Simulation summary

Calculations on the Mg-Cu-Al compound Mg2CuAl (space group P4mm, No. 99) with PBEsol yield a N(E) within ~0.4 eV of EF of 0.356 states/eV per atom.
With r2SCAN+rVV10, we obtain for a neutral Ti-on-Fe antisite in TiFe4Zn (space group F-43m) (24-atom cell) (remark: doubtful) a N(E) within ~0.4 eV of EF of 0.743 states/eV per atom, a spin polarisation of the electronic states near the Fermi level of -37.71 %, a cell spin magnetic moment of 24.86 Bohr magnetons and a maximum local spin moment of 2.375 Bohr magnetons.
Calculations on the neutral V_{B} defect (next to 2 N and 2 P) in B5N4P (space group Imm2, No. 44) (70-atom simulation cell, with respect to the elemental phases) with vdW-DF2 (remark: doubtful: it includes the strain energy of another functional's geometry) yield a formation energy of -0.85 eV.
Calculations on a (100)-oriented surface of LaRuNiAs2 (lanthanum ruthenium nickel arsenide) (space group P4/nmm, No. 129) (6.4 Å slab) with PET-OMat-S (machine-learned potential) yield an E_surf of 1.15 J/m^2.
Calculations on a neutral H interstitial in Ca2RhPt3 (space group R-3m) (24-atom cell, from the pure elements) with r2SCAN yield a formation energy of 0.32 eV.
Calculations on Pb substituting for Al (next to 3 N) in Ga3Al3N4As2 (space group P3m1) (1 in 9) with HSE06 yield a N(E) within ~0.4 eV of EF of 0.066 states/eV per atom.
Calculations on a (110)-oriented surface of Hf-Nb-Rh compound Hf5NbRh4 (space group P4/mmm, No. 123) (9.3 Å slab) with r2SCAN+SOC yield a vacuum work function of 4.10 eV.
Calculations on the Cl_{S} defect (site 1 of 4) in Zr2TiVS8 (zirconium titanium vanadium sulfide) (space group P-3m1, No. 164) (1/24 substitution) with r2SCAN+D3(BJ) (remark: doubtful: the cells may differ in a second way, such as a distortion that only some of them made, so their differences needn't come from the stated change) yield a maximum local spin moment of 1.290 Bohr magnetons.
With r2SCAN, we obtain for Bi substituting for Ta (site 2 of 2) in Ta2WMoN4 (space group P2/m) (1 in 8) a unit-cell edge length a of 5.001 Å, a unit-cell parameter b of 2.949 Å, a unit-cell edge length c of 5.826 Å, an average nearest-neighbor distance at the 6-coordinate dopant site of 2.419 Å and a relative variation of the volume per atom of 3.564 %.
With HISS+SOC, we obtain for a (0001)-oriented surface of lanthanum(III) oxide (La2O3) (space group R-3c, No. 167) (5.1 Å slab) an ionisation energy of 4.44 eV.
Calculations on the H_{N} defect (next to 3 Hf and 3 Zr) in Hf2ZrN2 (hafnium zirconium nitride) (space group R3m, No. 160) (1/14 substitution) with PET-MAD-S 1.6 (machine-learned potential) yield a substitution energy of 3.66 eV.
Calculations on the Ag_{Ru} defect (site 1 of 2) in Ru-Rh-Co-Al compound Ru3Rh2CoAl6 (space group C2/m, No. 12) (1/6 substitution) with PET-MAD-S 1.6 (machine-learned potential) yield a substitution energy of 1.28 eV.
Calculations on the (10-11) surface of BaCu4P2 (space group R-3m) (3.4 Å film) with r2SCAN yield a N(E) within ~0.2 eV of EF of 0.370 states/eV per atom.
With HSE06, we obtain for a (010)-oriented surface of Co-Ag-Al compound Co2Ag3Al3 (space group Cm, No. 8) (4.3 Å slab) (remark: doubtful: it includes the strain energy of another functional's geometry) an E_surf of 1.32 J/m^2.
With HSE06, we obtain for the Pb_{Ag} defect in LiAgGa2S4 (lithium silver gallium sulfide) (space group I-4, No. 82) (1/4 substitution) (remark: doubtful: it includes the strain energy of another functional's geometry) a substitution energy of 2.52 eV.
With PBEsol, we obtain for a thin film exposing the (11-20) face of La-Au-Cu compound LaAuCu2 (approximately 9 Å thick, indexed in the ordered unit cell, with Pt on the outermost Au sites) a mean nearest-neighbour (NN) spacing of 2.588 Å, an out-of-plane distance between the outermost atoms of 6.345 Å and a first-neighbor distance from a substitutional site to the film's host atoms of 2.501 Å.
With LDA, we obtain for the (100) surface of Y3PSb2 (space group I4/mmm) (4.2 Å film) a CBM depth below vacuum of 3.94 eV.
With PBEsol+DMFT, we obtain for a (010)-oriented surface of FePdSb4 (iron palladium antimonide) (space group P21/c, No. 14) (6.4 Å slab) a max. long-lived d moment (PM state) of 0.703 Bohr magnetons, a largest unscreened (instantaneous) d-shell local moment of 1.794 Bohr magnetons and a QP mass enhancement of 1.596.
Calculations on the (100) surface of CsGdTe4 (space group P4/nbm) (10.2 Å film) with PBEsol yield an E_surf of 0.41 J/m^2.
With HSE06, we obtain for Sr2SbBr (space group I41/amd, No. 141) a calculated smallest direct gap of 1.691 eV and a hole effective mass mh* harmonically averaged over directions of 0.473 m0.
With LDA, we obtain for the neutral V_{Ta} defect in TaPt2SSe5 (space group Cm, No. 8) (36-atom host supercell) a N(E) within ~0.4 eV of EF of 0.251 states/eV per atom.
Calculations on a (100)-oriented surface of Ca-Zn-Ga compound CaZnGa3 (space group I-4m2, No. 119) (8.3 Å slab) with HSE12 (remark: doubtful: it includes the strain energy of another functional's geometry) yield an E_surf of 0.94 J/m^2.
With r2SCAN, we obtain for the (010) surface of Cd3SeTe2 (space group Cc) (13.5 Å film) an E_surf of 0.31 J/m^2.
Calculations on KRhSe2 (space group R-3m) with PBEsol yield a formation energy from the elements of -0.73 eV per atom.